First-principles data

Task: estimate the PET-MAD-S 1.6 (machine-learned potential) result for Al3AuRh2Zr3 in P-62m, no. 189 (remark: without LO-TO splitting).
Answer: ω_max(Γ) 328 1/cm

Q: What does PET-OMAD-S (machine-learned potential) give for S2SeY4 in R-3m, no. 166 (remark: without LO-TO splitting)?
A: The ω_max(Γ) is 312 1/cm.

Task: estimate the r²SCAN result for Ag3Al6Zn in P-3m1, no. 164 (remark: without LO-TO splitting).
Answer: ω_max(Γ) 357 1/cm

Q: What does SevenNet-0 (machine-learned potential) give for CoLa6Rh in R-3, no. 148 (remark: without LO-TO splitting)?
A: The ω_max(Γ) is 119 1/cm.

Task: estimate the MACE-MPA-0 (machine-learned potential) result for Ni3GeSe4 in I-42m (remark: without LO-TO splitting).
Answer: ω_max(Γ) 235 1/cm

Task: estimate the PBEsol result for Si6VW2 in C222, no. 21 (remark: without LO-TO splitting).
Answer: ω_max(Γ) 451 1/cm

Q: What does PBEsol give for Ca2Fe2Ge2N in C2/m, no. 12 (remark: without LO-TO splitting)?
A: The ω_max(Γ) is 902 1/cm.

Q: What does PBEsol give for Pt3Cu4 in C2/m (remark: without LO-TO splitting)?
A: The ω_max(Γ) is 239 1/cm.

Q: What does MACE-MPA-0 (machine-learned potential) give for CoPtSi in F-43m, no. 216 (remark: without LO-TO splitting)?
A: The ω_max(Γ) is 329 1/cm.

Q: What does MEAM (force field) give for Fe5Pd7 in C2/m, no. 12 (remark: without LO-TO splitting)?
A: The ω_max(Γ) is 209 1/cm.

Q: What does PET-OMat-S (machine-learned potential) give for Mg2GeSe4 in I-42m (remark: without LO-TO splitting)?
A: The ω_max(Γ) is 277 1/cm.

Q: What does PBEsol give for TiCo2Al2 in I4mm (remark: without LO-TO splitting)?
A: The ω_max(Γ) is 375 1/cm.

Task: estimate the PBEsol result for Cr4Fe5 in I4/mmm, no. 139 (remark: without LO-TO splitting).
Answer: ω_max(Γ) 333 1/cm

Q: What does PET-OMat-S (machine-learned potential) give for potassium manganese chloride in P4/mbm, no. 127 (remark: not the ground state; without LO-TO splitting)?
A: The ω_max(Γ) is 252 1/cm.

Task: estimate the PBEsol result for AlGePt4Sc2 in Amm2, no. 38 (remark: without LO-TO splitting).
Answer: ω_max(Γ) 378 1/cm

Q: What does PBEsol give for AuBaO2 in R-3m, no. 166 (remark: without LO-TO splitting)?
A: The ω_max(Γ) is 672 1/cm.

Q: What does PET-MAD-S 1.6 (machine-learned potential) give for C2KRb in Pnma, no. 62 (remark: without LO-TO splitting)?
A: The ω_max(Γ) is 1897 1/cm.

Q: What does PBEsol give for V4WRu in P4/mmm (remark: without LO-TO splitting)?
A: The ω_max(Γ) is 336 1/cm.

Task: estimate the MACE-MPA-0 (machine-learned potential) result for Ir5Ta in Cmmm, no. 65 (remark: without LO-TO splitting).
Answer: ω_max(Γ) 175 1/cm

Task: estimate the PET-OMat-S (machine-learned potential) result for MnNi5 in P-62m, no. 189 (remark: without LO-TO splitting).
Answer: ω_max(Γ) 287 1/cm

Q: What does PBEsol give for Ga2LaSi2 in P-3m1, no. 164 (remark: without LO-TO splitting)?
A: The ω_max(Γ) is 313 1/cm.

Q: What does PET-MAD-S 1.6 (machine-learned potential) give for InGa4P4As in Cm (remark: without LO-TO splitting)?
A: The ω_max(Γ) is 366 1/cm.

Task: estimate the PBEsol result for W5Ag2 in C2/m (remark: without LO-TO splitting).
Answer: ω_max(Γ) 205 1/cm

Q: What does PET-OMat-S (machine-learned potential) give for CuIr in C2/m, no. 12 (remark: without LO-TO splitting)?
A: The ω_max(Γ) is 239 1/cm.